{"formula": "Ge(001)-(2×1), bare except at the reaction site", "case": "reaction SiH2* → SiH* + H* (decomposition of an adsorbed fragment; the group's H moves to a surface Ge atom that is two bonds from its site) bridging the two atoms of one dimer (Ge and Sn), A = 2.56 nm² per surface cell", "xc": "transition-state theory on r2SCAN+rVV10", "remark": "this method missed its lab check on barriers; the surface rearranged as it relaxed", "decadic logarithm of the kinetic constant in 1/s from the starting configuration of the reaction path at 300 °C": 2.7, "decadic logarithm of the kinetic constant in 1/s from the starting configuration of the reaction path at 400 °C": 4.2, "decadic logarithm of the kinetic constant in 1/s from the starting configuration of the reaction path at 500 °C": 5.3}
{"formula": "short-circuited NbN(111)/wz-AlN(0001)/NbN(111) heterostructure with each electrode terminated by its Nb plane", "case": "8 cation layers thick, rock-salt NbN strained to match the film, abrupt interfaces, single domain", "xc": "PBEsol on r2SCAN+rVV10 geometries", "remark": "the same calculation in r2SCAN+rVV10 missed its lab check; an electrode reconstructed; includes any change in the interface's bonding", "change in electron barrier height on polarisation reversal (pointing away from the electrode minus towards it) [eV]": 0.49}
{"formula": "bond cleavage in gaseous Mg(SiH₃)Cl⁻ yielding Mg(SiH₃)⁻ and a neutral Cl atom", "xc": "ωB97M-V//ωB97X-D3(BJ)", "remark": "not checked against measurements", "dissociation energy at 0 K [eV]": 4.36}
{"formula": "reaction NbOCl₂(g) + e⁻ → NbCl₂⁺(g) + O⁻(g) + e⁻", "xc": "CCSD(T)//ωB97X-D3(BJ)", "remark": "not checked against measurements; some of this molecule's thresholds have a large triples correction", "minimum energy thermochemically required for the reaction at 0 K [eV]": 14.19}
{"formula": "amorphous In-Ga-Zn oxide (In:Ga:Zn = 3:1:1)", "case": "Ga atom (bonded to 5 O; to 4 O without the defect; 2.75 Å from the defect) at interstitial H (charge -1; as H on metal; nearest metals In at 1.8 Å, Zn at 1.9 Å, Ga at 2.7 Å, In at 2.9 Å and In at 3.3 Å)", "xc": "LAK on r2SCAN geometries", "remark": "such values missed their lab check; a learned potential made the glass; usually not the lowest form at this charge", "NQCC C_Q for Ga-71 [MHz]": 24.6}
{"formula": "S–Ga pair (neutral atoms, isolated)", "case": "energies in the center-of-mass system, collision at zero impact parameter, lowest state found", "xc": "scalar-relativistic ωB97M-V", "remark": "not checked against measurements", "r_min at 1000 eV [angstrom]": 0.4952, "r_min at 3000 eV [angstrom]": 0.3284}
{"formula": "Ga₂O₃ in the amorphous state", "case": "O atom (bonded to 3 Ga; 3.55 Å from the defect) at an O vacancy holding two H (charge +2; as one H on metal and a hydroxyl; the missing O was bonded to 3 Ga; nearest metals Ga at 1.8 Å, Ga at 1.9 Å, Ga at 2.4 Å, Ga at 3.1 Å and Ga at 3.5 Å)", "xc": "r²SCAN", "remark": "such values missed their lab check; a learned potential made the glass; the sign means little, as η is near 1", "C_Q(¹⁷O) [MHz]": 3.02, "asymmetry parameter η of the electric field gradient tensor": 0.93}
{"formula": "gaseous HfC10H30N6Si in the saturated vapor over solid Hf2(C6H18N4Si)2(NMe2)4 (C6H18N4Si has SMILES CN(C)[Si]([N-2])(N(C)C)N(C)C)", "case": "2 formula units per primitive cell of the P21/c molecular crystal", "xc": "r2SCAN+rVV10//rev-vdW-DF2", "remark": "the same calculation in rev-vdW-DF2 missed its lab check on differences between like compounds; melting and decomposition are ignored", "mole fraction in the saturated vapor at a total pressure of 1 Torr": 4.4e-13}